[r2SCAN+rVV10] rearranged form of fluorinated rutile TiO2(110), with terminal F and bridging F, after replacing 5.2 O per nm² by 2 F each, 1.15 nm² supercell (remark: a rebuilt layer, which a real surface needn't reach; from a provisional projection; sensitive to the slab's thickness): mean ICOHP of the intact back bonds to F before the modification (lifted surface Ti bonded to 3 F of the added atoms) = -3.65 eV, mean ICOHP of the intact back bonds to F after the modification (lifted surface Ti bonded to 3 F of the added atoms) = -2.62 eV